the reactant complex of the gas-phase addition WOF4 + SiH2Cl2 → W(SiH2ClO)ClF4, singlet; PW6B95-D3(BJ)//ωB97X-D3(BJ) (remark: not checked against measurements); H_rel (298 K, separated reactants as zero) -28.8 kJ mol⁻¹
the product complex of the gas-phase protolysis CoCp2 + HCl → CoCpCl + CpH, doublet; PW6B95-D3(BJ)//ωB97X-D3(BJ) (remark: not checked against measurements); H_rel (298 K, separated reactants as zero) -17.0 kJ mol⁻¹
reactant-side complex in the gas-phase protolytic ligand exchange WF6 + (CH3)3CNH2 → W((CH3)3CNH)F5 + HF, spin singlet; PW6B95-D3(BJ)//ωB97X-D3(BJ) (remark: not checked against measurements); H_rel (298 K, separated reactants as zero) -55.0 kJ mol⁻¹
intermediate of the gas-phase insertion Co(tmeda)Cl2 + SiH2 → Co(SiH2Cl)(tmeda)Cl, quartet, with both the old and the new bonds, off the path; tmeda: tetramethylethylenediamine; PBE0-D3(BJ)//ωB97X-D3(BJ) (remark: not checked against measurements); H_rel (298 K, separated reactants as zero) -114.1 kJ mol⁻¹
product complex of the gas-phase protolysis Mo(CH2CHCH2)Cp(CO)2 + HCl → Mo(CH2CHCH2)Cl(CO)2 + CpH, spin singlet; ωB97M-V//ωB97X-D3(BJ) (remark: not checked against measurements); H_rel (298 K, separated reactants as zero) 26.0 kJ mol⁻¹
reactant complex of the gas-phase ligand exchange Pt(CH3)2(cod) + AlH3 → PtH(CH3)(cod) + AlH2(CH3), singlet; cod: 1,5-cyclooctadiene; PBE0-D3(BJ)//ωB97X-D3(BJ) (remark: not checked against measurements); H_rel (298 K, separated reactants as zero) -71.8 kJ mol⁻¹
intermediate in the gas-phase ligand-exchange reaction TiF4 + AlH3 → TiHF3 + AlH2F, spin multiplicity 1, containing both the breaking and the forming bonds; ωB97M-V//ωB97X-D3(BJ) (remark: not checked against measurements); H_rel (298 K, separated reactants as zero) -86.6 kJ mol⁻¹
the reactant complex of the gas-phase abstraction Ir(MeCp)(chd) + OH → Ir(cyclo[CH2CHCHCHCHCH])(MeCp) + H2O, doublet; chd: 1,3-cyclohexadiene; ωB97M-V//ωB97X-D3(BJ) (remark: not checked against measurements); H_rel (298 K, separated reactants as zero) -131.8 kJ mol⁻¹
product complex for the gas-phase abstraction reaction WF6 + SiCl3 → WF5 + SiCl3F, spin multiplicity 2; PW6B95-D3(BJ)//ωB97X-D3(BJ) (remark: not checked against measurements; strong spin-orbit coupling is left out); H_rel (298 K, separated reactants as zero) -176.1 kJ mol⁻¹
encounter complex in the gas-phase protolytic reaction of SiCl4 with N2H4 yielding SiCl3NHNH2 and HCl, spin singlet; PBE0-D3(BJ)//ωB97X-D3(BJ) (remark: not checked against measurements); H_rel (298 K, separated reactants as zero) -30.3 kJ mol⁻¹
reactant complex of the gas-phase ligand exchange MoOCl4 + SiH3N(CH3)2 → MoO(N(CH3)2)Cl3 + SiH3Cl, spin singlet; r2SCAN-D4//ωB97X-D3(BJ) (remark: not checked against measurements); H_rel (298 K, separated reactants as zero) -46.3 kJ mol⁻¹
association complex formed by WOCl4 and BH3 in the gas phase before they exchange ligands to yield WH(O)Cl3 and BH2Cl, spin singlet; PBE0-D3(BJ)//ωB97X-D3(BJ) (remark: not checked against measurements); H_rel (298 K, separated reactants as zero) -63.6 kJ mol⁻¹
reactant-side complex along the gas-phase reaction path from MoOCl4 + Si(NH2)(OSiH3)3 to MoO(NHSi(OSiH3)3)Cl3 + HCl, singlet; second reactant: a molecular model of an amino group on oxide; surface modeled: silicon oxynitride; r2SCAN-D4//ωB97X-D3(BJ) (remark: not checked against measurements); H_rel (298 K, separated reactants as zero) -73.6 kJ mol⁻¹
product adduct in the gas-phase ligand-exchange reaction of TaF5 with AlH(CH3)2 to give TaHF4 and Al(CH3)2F, spin singlet; ωB97M-V//ωB97X-D3(BJ) (remark: not checked against measurements); H_rel (298 K, separated reactants as zero) -157.8 kJ mol⁻¹
the reactant complex of the gas-phase abstraction Ru(PhEt)(chd) + CH3 → Ru(cyclo[C(CHCH3)CHCHCHCHCH])(chd) + CH4, doublet; PhEt: ethylbenzene, chd: 1,3-cyclohexadiene; ωB97M-V//ωB97X-D3(BJ) (remark: not checked against measurements); H_rel (298 K, separated reactants as zero) -3.4 kJ mol⁻¹
reactant complex of the gas-phase abstraction Rh(EtCp)(chd) + H → Rh(cyclo[C(CHCH3)CHCHCHCH])(chd) + H2, doublet; chd: 1,3-cyclohexadiene; PW6B95-D3(BJ)//ωB97X-D3(BJ) (remark: not checked against measurements); H_rel (298 K, separated reactants as zero) -107.6 kJ mol⁻¹